First-principles data

## Rb2Pt(CN)4 (Imma, orthorhombic), self-localized hole
r2SCAN results
E_trap: 0.29 eV
E_t − E_v: 0.89 eV
structural distortion energy ΔE_dist: 0.60 eV

## c-BN, H interstitial defect complexed with Mg incorporated on the B sublattice
r2SCAN results
transition level ε(0/2-) measured from the VBM: 4.10 eV